DFT results

DFT-r2SCAN run on FeCu6Zn5 (Cmmm, no. 65) finished: NN Cu–Zn separation = 2.49 Å, NN Fe–Cu separation = 2.52 Å
DFT-HSE06 run on MgBr2·2H2O (C2/m) finished: calculated lowest direct bandgap = 5.81 eV, bandgap calculated with spin–orbit coupling (SOC) = 5.73 eV
r²SCAN+rVV10 run on C10H13BrO4S (P-1, no. 2) finished: S 3p orbital occupancy per atom = 1.7, normalized first moment of the occupied S 3p projected density of states about the VBM = -6.36 eV, Br 4p orbital occupancy per atom = 5.1, normalized first moment of the occupied Br 4p projected density of states about the VBM = -1.41 eV
DFT-r2SCAN run on Zr4In2CO (P-3m1, no. 164) finished: Vzz at the O nucleus = -1.12 ×10²¹ V/m², ηQ(O) = 0.00, unsigned quadrupole coupling constant (QCC) of O = 0.691 MHz, highest NQR transition frequency for O = 0.207 MHz
DFT-r2SCAN run on YCuAu4Ga2 (R-3m, no. 166) finished: N(EF) including spin-orbit coupling = 0.33 per eV per atom
DFT-r2SCAN run on YMgPt2Zn2 (P-3m1, no. 164) finished: ρλ along the worst axis = 24.2 ×10⁻¹⁶ Ω m²
DFT-r2SCAN run on K6PaO6 (R-3, no. 148) finished: valence band effective density of states Nv at 300 K = 1.7e+21 cm⁻³, energy separation to the next valence band of the same spin = 0.00 eV, magnitude of the VBM offset between spin channels = 0.25 eV
r²SCAN + SOC run on C2H8Li2N10O3 (P-1) finished: spin splitting of the valence band = 0.00 meV, spin-splitting parameter α of the valence band = 0.00 eV Å, conduction band spin-splitting energy = 0.00 meV, CB spin-splitting coefficient α = 0.00 eV Å